Computed values

[DFT (r2SCAN)] Cs12TiSn3Te12 (space group P1), (01-1) surface (remark: may be polar): surface energy = 0.21 J/m²